First-principles data

* CdHg3Te4 [P-43m], Li substituting for Cd, 1 in 4: PBE substitution energy -0.2 eV
* C54-TiSi2, Ta incorporated on the Ti sublattice, substitution level 1/12: PBEsol (remark: doubtful: it includes the strain energy of another functional's geometry) substitution energy 0.2 eV
* indium gallium antimonide (In2GaSb3) [P3m1, no. 156], Sn incorporated on the In sublattice (site 1 of 2), substitution level 1/8: PBEsol substitution energy 0.6 eV
* AlNbO4 [Pbcn], Cl substituting for O (next to 1 Al and 2 Nb), 1 in 32: MACE-MPA-0 (machine-learned potential) substitution energy 2.4 eV
* ZrGeTe4 [Cmc21, no. 36], Sb incorporated on the Te sublattice (site 1 of 4), substitution level 1/24: r²SCAN+D3(BJ)-ATM substitution energy 1.0 eV
* sulvanite-type Cu3TaS4 [P-43m], Ni substituting for Cu, 1 in 12: PBEsol substitution energy 0.5 eV
* tin germanide (Sn5Ge) [P1, no. 1], Al incorporated on the Sn sublattice (site 8 of 10), substitution level 1/20: PBE (remark: doubtful: it includes the strain energy of another functional's geometry) substitution energy 0.3 eV
* Sn2S3Se [P3m1, no. 156], As incorporated on the S sublattice (site 3 of 3), substitution level 1/12: PET-OMat-S+D3(BJ) (machine-learned potential) substitution energy 1.7 eV
* tin silicide (SnSi3) [P-4m2, no. 115], In incorporated on the Sn sublattice, substitution level 1/8: SevenNet-0 (machine-learned potential) substitution energy 0.4 eV
* LiSi2N3 [Cmc21, no. 36], Ga incorporated on the Si sublattice, substitution level 1/12: PET-OMat-S (machine-learned potential) substitution energy 3.3 eV
* barium nickel selenide (BaNiSe2) [R-3m, no. 166], Sb incorporated on the Se sublattice, substitution level 1/16: PET-OMat-S (machine-learned potential) substitution energy 0.9 eV
* gallium aluminum arsenide (Ga4Al3As7) [R3m, no. 160], Sn incorporated on the Al sublattice (site 2 of 3), substitution level 1/9: LDA (remark: doubtful: it includes the strain energy of another functional's geometry) substitution energy 1.8 eV
* Cd3Se2Te [P-3m1, no. 164], Bi incorporated on the Te sublattice, substitution level 1/4: LDA (remark: doubtful: it includes the strain energy of another functional's geometry) substitution energy 0.9 eV
* In2GaP2Bi [P3m1, no. 156], Ge incorporated on the Bi sublattice, substitution level 1/4: r²SCAN (remark: doubtful) substitution energy -0.1 eV
* CrSi2 [P6422], Sn substituting for Si, 1 in 18: r²SCAN substitution energy 2.8 eV
* intermetallic Pt3NiAl6 [P3m1, no. 156], Pd incorporated on the Pt sublattice (site 2 of 3), substitution level 1/9: PBE (remark: doubtful: it includes the strain energy of another functional's geometry) substitution energy 0.6 eV